[RPBE on r2SCAN+rVV10 geometries] one Al atom on free-standing monolayer InSe with one Se vacancy in the upper face (remark: the same calculation in r2SCAN+rVV10 missed its lab check; a lower state that displaces an atom of the sheet isn't counted): binding energy (at its deepest site, against the free atom, positive if bound) = 1.72 eV, energy relative to an adatom on the pristine sheet (at its deepest site) = -0.82 eV
[r2SCAN+rVV10] otherwise H-covered Si(001)-2×1, with its top layer of Ge, reaction Cl* + H* → HCl(g) (recombinative desorption) at neighbouring atoms of two dimers in one row (Ge-Cl and Ge-H), 2.36 nm² cell (remark: not checked against measurements): reaction energy (to the separated products) = 2.41 eV
[LAK on r2SCAN geometries] amorphous phase of InGaZnO4 (3 K/ps quench), Ga atom (neighbours O at 1.83, 1.87, 1.88 and 1.91 Å; nearest metal Zn at 2.98 Å; 4.57 Å from the defect) at an O vacancy (charge +1; the missing O was bonded to 2 Ga and 2 Zn; nearest metals Ga at 1.8 Å, Zn at 2.0 Å, Zn at 2.3 Å, Ga at 2.4 Å and Ga at 3.6 Å) (remark: not checked against measurements; a learned potential made the glass; the isotropic part lacks core polarization; this form is never the stable one in HSE06): isotropic ⁶⁹Ga hyperfine coupling = 57.2 MHz, principal ⁶⁹Ga hyperfine value (smallest in size) = 54.7 MHz, principal ⁶⁹Ga hyperfine value (middle in size) = 54.9 MHz, principal ⁶⁹Ga hyperfine value (largest in size) = 61.9 MHz
[CCSD(T)//PBE0-D3(BJ)] the gas-phase reaction Zr(NMe2)4 + NH3 → Zr(NH2)(NMe2)3 + HNMe2 (remark: not checked against measurements; the saddle lies below the separated products; the barrier from the reactants' complex may be much higher): activation enthalpy at 298 K (one step, from separated reactants) = 8.0 kJ/mol
[HSE06-D3(BJ)//r2SCAN+rVV10] α-cristobalite SiO2 cut along the (101) plane and hydroxylated to 4.9 Q³ Si–OH groups per nm², etch step (*O)3SiBr + HCl(g) → (*O)3SiCl + HBr(g) (HCl replacing Br), 1.63 nm² supercell: lowest unoccupied level of the slab (after the step, with any gaseous product gone, relative to vacuum) = -1.42 eV
[r2SCAN+rVV10] clean W(110) surface, reaction C4H9* → C4H8 + H* at a full inhibitor layer of butanethiol (bound by BuSH → C4H9* + S* + ½ H2; 2.7 per nm²), 1.48 nm² surface unit cell: C-H distance at the transition state (a bond that the reaction breaks) = 1.60 Å, C-W distance at the transition state (a bond that the reaction breaks, shortest of 4) = 2.28 Å, C-W distance at the transition state (a bond that the reaction breaks, longest of 4) = 2.60 Å, lower bound on the transition state's imaginary frequency = 879 cm-1, zero-point correction to the activation barrier = -0.14 eV
[r2SCAN + one-dimensional multiphonon theory with HSE06 coupling] GaN, N on the Ga site (N_Ga), overall spin moment 1 μB when the defect charge is +3, 0 μB when it is +2 (remark: one charge would lose its carrier to a band; the repulsion is overstated; such values missed their lab check badly, and real capture can be far faster): direct multiphonon capture cross-section at 300 K (hole capture at charge +2) = 1.8e-23 cm²
[r2SCAN on PBEsol geometries] HfAl in Cmcm, antisite disorder, long-range order parameter 0.75, where 1 is ordered and 0 random (remark: a cell changed shape, which a film might not allow): rough share of the projected density of states at the Fermi level (on Hf) = 92 %, rough share of the projected density of states at the Fermi level (on Al) = 8 %
[HSE06 on r2SCAN geometries] an extra Co atom in amorphous HfSiO4, charge +2, Fermi level at mid-gap, mean over cells' lowest sites (remark: not checked against measurements; a learned potential made the glass): solution energy (against a free Co atom) = -3.72 eV
[DFT-r2SCAN] F-doped Σ9 (221)[1-10] symmetric tilt grain boundary of fcc Rh, one solute per 0.87 nm² of GB, occupying the Rh site that is most compressed (remark: this method missed its lab check): segregation energy from a substitutional site in bulk Rh (negative if bound) = -0.31 eV
[RPBE//rev-vdW-DF2] reaction Ni(iPr-amd)2* → Ni(CH3CH(CH2)NC(CH3)NCH(CH3)CH3)(iPr-amd)* + H* on Al/Ni-terminated NiAl(110) precovered with 2.4 CH3 per nm², 1.64 nm² cell, iPr-amd: N,N'-diisopropylacetamidinate (remark: the reactant is unbound in this method, so this means little): activation barrier from the adsorbed reactant = 1.47 eV
[ωB97X-D3(BJ)] vapor-phase SiH2Cl2 addition to MoO2F2 producing MoO(SiH2ClO)ClF2: Hirshfeld charge on the Mo in the product = 1.00 e, Hirshfeld charge on the Si in the product = 0.42 e
[DFT-r2SCAN] monoclinic ZrO2 in P21/c, Cr on Zr's site, net spin 0 μB at charge +2 and 1 μB at charge +1 (remark: the same atoms are lower as another defect; the spin is unsure; a lower electronic state was found; the host also self-traps holes; such energies were too low in their lab check): vertical photoionization energy (hole release from charge +2) = 1.31 eV
[ωB97X-D3(BJ)] gaseous LaCl3(NCMe)⁺, doublet, cation of: (acetonitrile)trichlorolanthanum: highest Hirshfeld spin population on one Cl atom = 0.50, Hirshfeld spin population on the acetonitrile ligand = 0.00
[DD-r2SCAN] HfZrO4 in Pc, interstitial H, an ordered alloy, in its lowest form at each charge (remark: not checked against measurements): relaxation volume (charge -1, Fermi level at the valence band top) = 3.1 Å³, relaxation volume (charge -1, Fermi level at the conduction band bottom) = 0.9 Å³, slope of the formation energy with tensile biaxial strain in the (001) plane (charge -1, Fermi level at the valence band top) = -20 meV/%, slope of the formation energy with tensile strain under uniaxial stress along [100] (charge -1, Fermi level at the valence band top) = 47 meV/%
[DD-r2SCAN] Si, substitutional Sc (Sc_Si), charge-state-specific ground-state geometry: transition level above valence band (0/-1) = 0.35 eV, pressure coefficient of the transition level's height above the valence band (0/-1) = 13 meV/GPa, pressure coefficient of the transition level's depth below the conduction band (0/-1) = -30 meV/GPa
[PBE0-D3(BJ)//ωB97X-D3(BJ)] gas-phase ion-pair formation e⁻ + Mg(OH)(OMe) → Mg(OH)⁺ + OCH3⁻ + e⁻ (remark: not checked against measurements): thermochemical threshold energy at 0 K = 9.93 eV
[DFT-r2SCAN] amorphous In-Ga mixed oxide with a molar In-to-Ga ratio of 3:1, O atom (bonded to 4 In; 3.27 Å from the defect) at an O vacancy holding two H (charge 0; as two H on metals; the missing O was bonded to 3 In; nearest metals In at 1.9 Å, In at 2.1 Å, In at 2.1 Å, In at 3.7 Å and In at 3.7 Å) (remark: such values missed their lab check; a learned potential made the glass): quadrupole coupling C_Q of ¹⁷O = -0.89 MHz, field-gradient asymmetry η = 0.40
[r2SCAN-D4//ωB97X-D3(BJ)] gas-phase dissociative ionization e⁻ + WF5(NHMe) → WF4(NHMe) + F⁺ + 2 e⁻ (remark: not checked against measurements): thermochemical threshold energy at 0 K = 22.30 eV
[scalar-relativistic Hartree-Fock] O + Mn system (two neutral atoms in free space), lowest-lying state found, measured from the free-atom dissociation limit (remark: not checked against measurements): interaction energy (0.4 Å apart) = 836.4 eV, interaction energy (0.45 Å apart) = 601.9 eV, interaction energy (0.5 Å apart) = 429.4 eV, interaction energy (0.6 Å apart) = 221.2 eV, interaction energy (0.7 Å apart) = 120.0 eV, interaction energy (0.8 Å apart) = 69.21 eV
[ωB97M-V without VV10//ωB97X-D3(BJ)] gaseous InMe(NH3), name: ammine(methyl)indium: dipole moment = 3.49 D
[RPBE] LiNi2Si in Fm-3m: lattice constant a = 5.5971 Å
[transition-state theory on rev-vdW-DF2//r2SCAN+rVV10] AlN(0001) with θ(NH2) = 0.75 and θ(NH3) = 0.25 per top-layer Al atom, tetrakis(tert-butoxo)hafnium adsorbed, lateral cell area 1.00 nm², under 10 Pa of gas (remark: not checked against measurements; crowded by its periodic images; the polar slab has an unscreened field): log10 of the equilibrium fractional coverage by the intact molecule, ignoring reactions (250 °C) = -6.6
[r2SCAN-D4//rev-vdW-DF2] solid Ga(MeCN)Cl3, molecular crystal, space group P21/c (remark: the same calculation in rev-vdW-DF2 missed its lab check on differences between like compounds): static sublimation energy (no vibrations) = 113.3 kJ/mol, sublimation enthalpy at 298 K = 108.6 kJ/mol, D4 dispersion part of the static sublimation energy = 36.2 kJ/mol
[r2SCAN+rVV10//rev-vdW-DF2] Al(CH3CH(CH2)CH3)2Cl adsorbate on the (110) face of CoAl terminated by aluminum and cobalt (remark: the same calculation in rev-vdW-DF2 missed its lab check; some starts fell apart, so it may be short-lived; the slab's lower magnetic state isn't used): adsorption energy (negative if bound) = -2.32 eV, formation energy (against Al(s), CH4(g), HCl(g) and H2(g)) = 2.30 eV
[r2SCAN+rVV10] diamond(111) with one C–H bond at each surface C atom, band of the symmetric Mo-O stretch of O bonded to Mo (one mode per cell) at the reacting site after the step C-H* + MoO2Cl2 → C-MoO2Cl* + HCl, 0.9 nm² supercell (remark: the product may have lower forms): harmonic wavenumber = 1017 cm-1, harmonic wavenumber with D in place of H = 1017 cm-1
[PBE0-D3(BJ)//ωB97X-D3(BJ)] gas-phase dissociation GeMe3(OMe) → GeMe3 + OCH3 (remark: not checked against measurements): bond dissociation energy at 0 K = 3.79 eV
[PBE0-D3(BJ)//ωB97X-D3(BJ)] the gas-phase dissociation Co(OMe) → Co + OCH3 (remark: not checked against measurements; a ground state's spin is unsure): bond dissociation energy at 0 K = 2.79 eV
[LAK on r2SCAN geometries] a-InGaZnO (In:Ga:Zn = 2:2:1), Zn atom (bonded to 4 O at 1.97 to 2.04 Å), no defects, quench #5 (remark: such values missed their lab check; a learned potential made the glass): quadrupole coupling C_Q of ⁶⁷Zn = -11.4 MHz
[transition-state theory on RPBE//r2SCAN+rVV10] H-precovered 4H-SiC(0001) surface with bilayer steps, bare only where the reaction needs open sites, reaction CH3* + H* → CH2* + H2(g) (elimination from an adsorbed fragment; the group's H leaves with the other site's H, and its C atom bonds to that site) at an atom of a step's edge and a top atom bonded to it (C-CH3 and Si-H), surface cell area 2.62 nm² (remark: not checked against measurements): log10 of the rate constant of crossing the barrier in s⁻¹ (1100 °C) = 1.2, log10 of the rate constant of crossing the barrier in s⁻¹ (1350 °C) = 3.1, log10 of the rate constant of crossing the barrier in s⁻¹ (1600 °C) = 4.5
[DFT-r2SCAN] the (43-72) twin boundary in hcp Ru: shortest Ru-Ru distance = 2.32 Å
[transition-state theory on ωB97M-V//r2SCAN+rVV10] β-Si3N4(0001) with 6.0 × 10¹⁴ cm⁻² OH and 6.0 × 10¹⁴ cm⁻² NH, trichloro(cyclopentadienyl)hafnium adsorbed, 1.50 nm² surface unit cell (remark: not checked against measurements; includes a surface proton's move; the slab has a lower form): Arrhenius activation energy of molecular desorption (250 °C) = 1.24 eV, log10 of the rate constant of molecular desorption in s⁻¹ (150 °C) = 4.1, log10 of the rate constant of molecular desorption in s⁻¹ (250 °C) = 6.9, log10 of the rate constant of molecular desorption in s⁻¹ (350 °C) = 8.8, log10 of the rate constant of molecular desorption in s⁻¹ (450 °C) = 10.1